First-principles data

HfB12(001) slab (No. 225), thickness t = 11.0 Å by r2SCAN → density of states within about 0.2 eV of the Fermi level 0.145 states/eV per atom